Simulation summary

formula; space group; case; method; remark; result
Ir; Fm-3m; free-standing 1.23 nm diameter [100] nanowire, 32 atoms per repeat; r2SCAN; not checked against measurements; "E − E_bulk per atom at 0 K 0.984 eV per atom; excess energy per unit nominal surface area at 0 K 3.39 J m⁻²"
nickel disilicide (NiSi₂); Fm-3m; free-standing 1.79 nm thick (100) film, 13 atomic layers, symmetric Si termination; RPBE on rescaled r2SCAN geometries; not checked against measurements; "energy per atom relative to the bulk crystal at 0 K (excess atoms referenced to diamond-structure Si) 0.126 eV per atom; nominal-area surface energy γ (0 K, excess atoms at the chemical potential of bulk Si in the diamond structure) 1.35 J m⁻²"
titanium monoaluminide (TiAl); P4/mmm; free-standing 0.92 nm thick (111) film, 4 atomic layers thick, indices refer to the four-atom unit cell; PBEsol on rescaled r2SCAN geometries; not checked against measurements; "E − E_bulk per atom at 0 K 0.408 eV per atom; excess energy per unit nominal surface area at 0 K 1.91 J m⁻²"
PtAl; P2₁3; free-standing 2.19 nm thick (100) film, 18 atomic layers, both surfaces Al/Pt-terminated and cleaved 0.92 Å above the next Al/Pt layer; PBEsol on rescaled r2SCAN geometries; not checked against measurements; "E − E_bulk per atom at 0 K 0.135 eV per atom; excess energy per unit nominal surface area at 0 K 1.65 J m⁻²"
copper dialuminide (CuAl₂); I4/mcm; free-standing 3.96 nm thick (110) film, 37-layer slab, Al-terminated on both sides, outermost Al–Al interlayer spacing 1.35 Å before relaxation; PBEsol on rescaled r2SCAN geometries; not checked against measurements; "E − E_bulk per atom (0 K, μ of excess atoms set to that of metallic Al) 0.054 eV per atom; surface energy per nominal area at 0 K (excess atoms referenced to Al metal) 1.18 J m⁻²"
tungsten silicide (WSi₂); I4/mmm; free-standing 1.26 nm diameter [110] nanowire, 42 atoms/cell, cell formula W₁₄Si₂₈; PBEsol on rescaled r2SCAN geometries; not checked against measurements; "E − E_bulk per atom at 0 K 0.728 eV per atom; excess energy per unit nominal surface area at 0 K 2.74 J m⁻²"
platinum (Pt); Fm-3m; free-standing 1.95 nm diameter [110] nanowire, periodic cell containing 55 atoms; RPBE on rescaled PBEsol geometries; not checked against measurements; "E − E_bulk per atom at 0 K 0.289 eV per atom; excess energy per unit nominal surface area at 0 K 1.45 J m⁻²"
copper (Cu); Fm-3m; free-standing 3.92 nm thick (111) film, 19-layer slab; RPBE on rescaled r2SCAN geometries; not checked against measurements; "E − E_bulk per atom at 0 K 0.042 eV per atom; excess energy per unit nominal surface area at 0 K 1.09 J m⁻²"
wolfram (W); Im-3m; free-standing 0.73 nm thick (111) film, 8-layer slab; RPBE on rescaled r2SCAN geometries; not checked against measurements; "E − E_bulk per atom at 0 K 0.975 eV per atom; excess energy per unit nominal surface area at 0 K 3.53 J m⁻²"
tungsten monocarbide (WC); P-6m2; free-standing 1.28 nm thick (0001) film, 9 atomic layers, symmetric W termination; PBEsol on rescaled r2SCAN geometries; not checked against measurements; "E − E_bulk per atom (0 K, μ of excess atoms set to that of metallic W) 0.369 eV per atom; surface energy per nominal area at 0 K (excess atoms referenced to W metal) 3.64 J m⁻²"
TiSi2; Fddd; free-standing 0.87 nm thick (111) film, with a the shortest axis and c the longest, 14 atomic layers, both faces Si-terminated and cut 0.28 Å above the next Si layer; r2SCAN; "not checked against measurements; partly reconstructed from the ideal cut"; "energy per atom relative to the bulk crystal at 0 K (excess atoms referenced to diamond-structure Si) 0.400 eV per atom; nominal-area surface energy γ (0 K, excess atoms at the chemical potential of bulk Si in the diamond structure) 1.99 J m⁻²"
iridium monosilicide (IrSi); Pnma; free-standing 0.83 nm thick (100) film, 9 atomic layers thick, Si surface and Ir subsurface layers on each side, 1.00 Å apart before relaxation; RPBE on rescaled r2SCAN geometries; not checked against measurements; "E − E_bulk per atom at 0 K 0.501 eV per atom; excess energy per unit nominal surface area at 0 K 2.31 J m⁻²"
elemental ruthenium (Ru); P6₃/mmc; free-standing 2.99 nm thick (0001) film, 14-layer slab; RPBE on rescaled r2SCAN geometries; not checked against measurements; "E − E_bulk per atom at 0 K 0.139 eV per atom; excess energy per unit nominal surface area at 0 K 2.41 J m⁻²"
cobalt monoaluminide (CoAl); Pm-3m; free-standing 0.42 nm thick (100) film, 3 atomic layers, symmetric Al termination; RPBE on rescaled PBEsol geometries; not checked against measurements; "E − E_bulk per atom (0 K, μ of excess atoms set to that of metallic Al) 0.407 eV per atom; surface energy per nominal area at 0 K (excess atoms referenced to Al metal) 1.19 J m⁻²"
molybdenum (Mo); Im-3m; free-standing 1.42 nm thick (100) film, 9-layer slab; r2SCAN; not checked against measurements; "E − E_bulk per atom at 0 K 0.488 eV per atom; excess energy per unit nominal surface area at 0 K 3.54 J m⁻²"
scandium trialuminide (Al₃Sc); Pm-3m; free-standing 0.55 nm diameter [110] nanowire, 8 atoms/cell, cell formula Al₆Sc₂; RPBE on rescaled r2SCAN geometries; not checked against measurements; "E − E_bulk per atom at 0 K 0.998 eV per atom; excess energy per unit nominal surface area at 0 K 1.25 J m⁻²"
ruthenium monoaluminide (RuAl); Pm-3m; free-standing 0.63 nm thick (110) film, 3-layer slab; RPBE on rescaled r2SCAN geometries; not checked against measurements; "E − E_bulk per atom at 0 K 0.550 eV per atom; excess energy per unit nominal surface area at 0 K 2.05 J m⁻²"
platinum monosilicide (PtSi); Pnma; free-standing 0.74 nm diameter [100] nanowire, 16 atoms/cell, cell formula Pt₈Si₈; r2SCAN; "not checked against measurements; partly reconstructed from the ideal cut"; "E − E_bulk per atom at 0 K 0.792 eV per atom; excess energy per unit nominal surface area at 0 K 1.55 J m⁻²"
tantalum monoarsenide (TaAs); I4₁md; free-standing 0.8 nm diameter [110] nanowire, 14 atoms/cell, cell formula Ta₇As₇; PBEsol on rescaled r2SCAN geometries; "not checked against measurements; partly reconstructed from the ideal cut"; "E − E_bulk per atom at 0 K 0.719 eV per atom; excess energy per unit nominal surface area at 0 K 1.34 J m⁻²"
nickel monosilicide (NiSi); Pnma; free-standing 0.57 nm diameter [001] nanowire, 12 atoms/cell, cell formula Ni₆Si₆; PBEsol on rescaled r2SCAN geometries; "not checked against measurements; partly reconstructed from the ideal cut"; "E − E_bulk per atom at 0 K 1.209 eV per atom; excess energy per unit nominal surface area at 0 K 2.34 J m⁻²"
cobalt disilicide (CoSi₂); Fm-3m; free-standing 0.87 nm diameter [110] nanowire, 18 atoms/cell, cell formula Co₆Si₁₂; RPBE on rescaled r2SCAN geometries; not checked against measurements; "E − E_bulk per atom at 0 K 0.652 eV per atom; excess energy per unit nominal surface area at 0 K 1.78 J m⁻²"
nickel monoaluminide (NiAl); Pm-3m; free-standing 0.42 nm diameter [111] nanowire, 6 atoms/cell, cell formula Al₃Ni₃; PBEsol on rescaled r2SCAN geometries; not checked against measurements; "E − E_bulk per atom at 0 K 1.600 eV per atom; excess energy per unit nominal surface area at 0 K 2.32 J m⁻²"
gold (Au); Fm-3m; free-standing 0.99 nm diameter [111] nanowire, periodic cell containing 31 atoms; PBEsol on rescaled r2SCAN geometries; not checked against measurements; "E − E_bulk per atom at 0 K 0.567 eV per atom; excess energy per unit nominal surface area at 0 K 1.30 J m⁻²"
metallic silver (Ag); Fm-3m; free-standing 1.19 nm thick (111) film, 5-layer slab; PBEsol on rescaled r2SCAN geometries; not checked against measurements; "E − E_bulk per atom at 0 K 0.178 eV per atom; excess energy per unit nominal surface area at 0 K 1.00 J m⁻²"